Calculated properties

When the second transition state in the aqueous cleavage of the Sn-N bond of SnF3-NHSn(OH)3 (a cluster model of the oxidised surface of a nitride of Sn) by HF with H3O⁺ (3 further explicit waters, etchant at 1 mol/L, its parts already together, a path on which the metal first binds the new group; at this point: Sn-N breaks and H transfer) is calculated with B3LYP-D4/C-PCM, the Sn-N distance (bond to the leaving group) is 3.084 Å and the magnitude of the imaginary frequency is 72 cm-1.